Computed values

Task: estimate the GGA-PBEsol result for a neutral V$_{\mathrm{O}}$ center (next to 1 Ta) in rhombohedral La$_6$TaO$_{12}$ [#148] (38-atom supercell, referenced to the pure elements).
Answer: defect formation energy 0.1 eV

Q: What does r2SCAN meta-GGA give for a neutral Mn$_{\mathrm{Mg}}$ center (next to 12 Mg) in hexagonal Mg$_{14}$MnBi [#187] (32-atom supercell, referenced to the pure elements)?
A: The defect formation energy is 0.2 eV.

Task: estimate the PET-MAD-S 1.6 (machine-learned potential) result for a neutral V$_{\mathrm{C}}$ center in Nb$_2$CuC MAX phase (32-atom supercell, referenced to the pure elements).
Answer: defect formation energy 2.7 eV

Task: estimate the OFR2 result for a neutral Ge$_{\mathrm{i}}$ center in monoclinic HfTiGe$_2$O$_8$ [#8] (36-atom supercell, referenced to the pure elements) (remark: doubtful: it includes the strain energy of another functional's geometry).
Answer: defect formation energy 5.0 eV

Q: What does PET-MAD-S 1.6 (machine-learned potential) give for a neutral V$_{\mathrm{Sn}}$ center in monoclinic PbSnSeTe [#10] (32-atom supercell, referenced to the pure elements)?
A: The defect formation energy is 0.4 eV.

Q: What does GAM give for a neutral V$_{\mathrm{Ga}}$ center (site 5 of 8) in triclinic ordered GaP$_{0.875}$As$_{0.125}$ [#1] (32-atom supercell, referenced to the pure elements) (remark: doubtful: it includes the strain energy of another functional's geometry)?
A: The defect formation energy is 4.4 eV.

Task: estimate the r2SCAN+D3(BJ) result for a neutral Br vacancy in KHBr2 [P63/mmc] (32-atom cell, from the pure elements) (remark: doubtful: it includes the strain energy of another functional's geometry).
Answer: defect formation energy 3.6 eV

Q: What does r2SCAN meta-GGA give for a neutral Zr$_{\mathrm{Te}}$ center (next to 2 Ti and 1 Zr) in a sheet of Zr$_2$TiTe$_6$ (27-atom supercell, referenced to the pure elements)?
A: The defect formation energy is 2.7 eV.

Q: What does HSE06 hybrid DFT give for a neutral Pb$_{\mathrm{Te}}$ center in orthorhombic ordered PbS$_{0.75}$Te$_{0.25}$ [#38] (32-atom supercell, referenced to the pure elements) (remark: doubtful: it includes the strain energy of another functional's geometry)?
A: The defect formation energy is 2.8 eV.

Task: estimate the HSE06 hybrid DFT result for a neutral Zn vacancy (next to 1 Ti, 6 Zn and 7 Zr) in Zr5TiZn6 [Cmmm] (36-atom cell, from the pure elements) (remark: doubtful: it includes the strain energy of another functional's geometry).
Answer: defect formation energy 2.0 eV

Task: estimate the mBEEF result for a neutral Cu$_{\mathrm{i}}$ center in monoclinic CdHg$_2$S$_2$Se [#5] (24-atom supercell, referenced to the pure elements) (remark: doubtful: it includes the strain energy of another functional's geometry).
Answer: defect formation energy 1.5 eV

Q: What does HSE06+D3(BJ) give for a neutral C$_{\mathrm{i}}$ center in triclinic CuN$_3$C$_3$H$_4$Cl [#2] (24-atom supercell, referenced to the pure elements) (remark: doubtful: it includes the strain energy of another functional's geometry)?
A: The defect formation energy is 3.8 eV.

Q: What does BEEF-vdW give for a neutral V$_{\mathrm{Rh}}$ center (14-fold site) in rhombohedral Rh$_3$In$_4$ [#166] (in the rhodium-rich limit, using a cell of 28 atoms) (remark: doubtful: it includes the strain energy of another functional's geometry)?
A: The defect formation energy is 0.7 eV.

Q: What does GGA-PBEsol give for a neutral V$_{\mathrm{Ir}}$ center (site 1 of 4) in tetragonal Sc$_2$ZrIr$_9$ [#123] (24-atom supercell, referenced to the pure elements)?
A: The defect formation energy is 2.6 eV.

Task: estimate the DFT-LDA result for a neutral V$_{\mathrm{Os}}$ center in trigonal HfOsP [#157] (27-atom supercell, referenced to the pure elements) (remark: doubtful: it includes the strain energy of another functional's geometry).
Answer: defect formation energy 1.1 eV

Q: What does HSE06 hybrid DFT give for a neutral Ga vacancy (next to 6 Ga and 6 Ti) in TiNbGaC [P-6m2] (32-atom cell, from the pure elements) (remark: doubtful: it includes the strain energy of another functional's geometry)?
A: The defect formation energy is 3.1 eV.

Task: estimate the GGA-PBEsol result for a neutral Sb$_{\mathrm{In}}$ center in orthorhombic In$_2$Ga$_2$Al$_3$Sb$_7$ [#44] (28-atom supercell, referenced to the pure elements).
Answer: defect formation energy 1.4 eV

Q: What does GGA-PBEsol give for a neutral Li-on-Sb antisite in Rb2Li4SbBi [Pmm2] (32-atom cell, from the pure elements) (remark: doubtful)?
A: The defect formation energy is 3.6 eV.

Q: What does GGA-PBEsol give for a neutral Ge vacancy (site 6 of 6) in SnSi6CGe6 [P1] (28-atom cell, from the pure elements) (remark: doubtful: it relaxed to a cell whose proportions differ from the given one's by over 8%)?
A: The defect formation energy is 1.3 eV.

Task: estimate the r2SCAN+D3(BJ) result for a neutral Vac$_{\mathrm{La}}$ center in tetragonal LaVO$_4$ (lanthanum vanadate) [#88] (48-atom supercell, referenced to the pure elements).
Answer: defect formation energy 16.0 eV

Q: What does GGA-PBEsol give for a neutral Si$_{\mathrm{Ge}}$ center (site 5 of 11) in monoclinic ordered Sn$_{0.125}$Ge$_{0.6875}$Si$_{0.1875}$ [#6] (32-atom supercell, referenced to the pure elements)?
A: The defect formation energy is 0.1 eV.

Q: What does HSE06 hybrid DFT give for a neutral Pt$_{\mathrm{Ge}}$ center (4-fold site) in tetragonal La$_2$Pt$_4$AlGe$_3$ [#115] (30-atom supercell, referenced to the pure elements) (remark: doubtful: it includes the strain energy of another functional's geometry)?
A: The defect formation energy is 0.9 eV.

Task: estimate the GGA-PBEsol result for a neutral Kr$_{\mathrm{i}}$ center in monoclinic ZnMoO$_4$ (zinc molybdate) [#12] (24-atom supercell, referenced to the pure elements).
Answer: defect formation energy 2.3 eV

Task: estimate the MACE-MPA-0 (machine-learned potential) result for a neutral Ru$_{\mathrm{i}}$ center in tetragonal YRuSi [#129] (24-atom supercell, referenced to the pure elements).
Answer: defect formation energy 1.1 eV